Crystal  System  Theory  Remark  Result
clean tungsten (110) surface  full inhibitor layer of (3-aminopropyl)triethoxysilane (bound by APTES → SiC7H18NO2* + C2H5O*), 1.48 nm² periodic slab, molecular surface concentration 1.3 nm⁻²  r2SCAN+rVV10  -  diameter of the widest opening once the most weakly held molecule is removed 5.9 Å; fraction of the surface covered by the molecules' van der Waals spheres 0.91; diameter of the widest opening 1.2 Å; mean height of the molecules' top atoms above the surface 5.8 Å
Lu+Nb co-substituted ZrO<sub>2</sub> with the tetragonal P42/nmc structure (cation-site fractions: 12.5% Lu, 12.5% Nb)  zero pressure, one Zr<sub>24</sub>Lu<sub>4</sub>Nb<sub>4</sub>O<sub>64</sub> SQS  LDA  not checked against measurements  mean optical permittivity 5.60
4H-SiC  missing C atom neighboring substitutional B on the Si site (V<sub>C</sub>–B<sub>Si</sub>), 4H polytype, charge -1, C1 symmetry, atom: the defect's B, with 3 C as neighbours  r²SCAN  -  on-site force constant (stiffest axis, with all other atoms held) 23.1 eV/Å²; on-site force constant (middle axis, with all other atoms held) 21.9 eV/Å²; on-site force constant (softest axis, with all other atoms held) 14.7 eV/Å²
TiO<sub>2</sub>:Sc,W (α-PbO<sub>2</sub> type, 2 Sc_Ti + 1 W_Ti per 8 f.u.)  lowest-energy config. found, stress σ = 0  LDA  the same calculation in r2SCAN+rVV10 missed its lab check; these methods wrongly put other TiO2 phases below rutile; the α-PbO2-type cell's phonons weren't tested  energy relative to the rutile phase -58.8 meV per formula unit
amorphous In-Ga-Zn oxide (In:Ga:Zn = 1:3:2)  O atom (bonded to 2 Ga and 1 Zn; 3.58 Å from the defect) at an O vacancy holding one H (charge -1; as H on metal; the missing O was bonded to 2 In and 1 Ga; nearest metals In at 1.4 Å, In at 1.8 Å, Ga at 2.3 Å, Zn at 3.4 Å and Zn at 3.4 Å)  r²SCAN  such values missed their lab check; a learned potential made the glass; metals trap two of the electrons, and in HSE06 such forms are almost never as stable as charge +1  quadrupole coupling C_Q of ¹⁷O 5.55 MHz; field-gradient asymmetry η 0.78
gas-phase reaction Si(nPr)(OMe)3 + NH3 → Si(NH2)(OMe)3 + C3H8  -  r2SCAN-D4//PBE0-D3(BJ)  not checked against measurements; the barrier from the reactants' complex may be much higher  activation enthalpy at 298 K (one step, from separated reactants) 188.0 kJ/mol
hydroxyl-terminated α-Al<sub>2</sub>O<sub>3</sub>(0001) at a bridging OH coverage of 15.3 nm⁻²  surface O atom (bonded to H and 2 Al, and to Sn of the adsorbate; donating 2 H bonds to O; 0.1 Å above the adsorbate-free surface's top heavy atom) beside reacted SnF4 (split into F3HOSn (with OH from the slab, on O) and F (on Al)), at a coverage of 0.73/nm²  PBEsol ΔSCF on r2SCAN+rVV10 geometries  its lab check passed, but had no case like this; other products may be lower  core-level O 1s binding energy (from the vacuum level of the adsorbate-free surface, calibrated to one measured line) 536.89 eV; core-level O 1s binding-energy shift (relative to the substrate's own line) 2.55 eV
rhombohedral InSe  interstitial Ta (Ta<sub>i</sub>)  r2SCAN+rVV10  the spin is unsure; a lower state may be missing  local moment on the Ta atom (charge +1, in its PAW sphere) 1.15 μB
breakup of surface-bound SiBr<sub>2</sub>Cl<sub>2</sub> into surface-bound SiBr<sub>2</sub>Cl and Cl fragments on (021)-oriented, Si-terminated C49 TiSi<sub>2</sub> (crystal axes chosen so that a < c < b)  -  optB88-vdW//rev-vdW-DF2  the same calculation in rev-vdW-DF2 missed its lab check  activation barrier from the adsorbed reactant 0.56 eV; energy of the transition state relative to the gas-phase reactant 0.04 eV
TiO<sub>2</sub> in the rutile structure with Ti partially replaced by La and V (1 and 1, respectively, in 8 formula units)  lowest in energy of the arrangements tried, cell shape and volume relaxed, space group P1  r2SCAN+rVV10  not checked against measurements; the rutile cell is partly reconstructed  effective coordination number of La 6; largest displacement of La from its ideal site 0.23 Å; mean bond length of V 1.744 Å; shortest bond of V 1.662 Å; effective coordination number of V 3.7; largest displacement of V from its ideal site 0.43 Å
one In atom in Pd(111) (substitutional site, top surface layer)  -  BEEF-vdW on rescaled rev-vdW-DF2 geometries  the same calculation in rev-vdW-DF2 missed its lab check on pure metals  substitution energy (In taken from gaseous InH3 minus 3/2 H2, Pd returned to solid Pd) -4.23 eV; segregation energy (from the like site 4.5 Å deep, negative if this site is favored) -0.23 eV
attack of OH⁻ on SiF<sub>3</sub>-CH(SiH<sub>3</sub>)<sub>2</sub> (a cluster representing SiC or SiCO) with Si–C cleavage in water  associative pathway, 3 additional explicit waters, etchant concentration 1 mol/L  ωB97M-V/SMD//B3LYP-D4  this method missed its lab check  Gibbs energy barrier at 25 °C (largest rise from the reactants or any minimum reached first) 125.8 kJ/mol; log10 of the Eyring rate per bond in s⁻¹ (25 °C, 1 mol/L of etchant) -9.2; log10 of the second-order Eyring rate constant per bond in L mol⁻¹ s⁻¹ (25 °C, dilute limit) 2.2